DFT results

1. triclinic C20H20F6O4PS12 in P-1, under 6 GPa: vdW-DF2 electronic density of states near the Fermi level (within about 0.4 eV) 0.060 states/eV per atom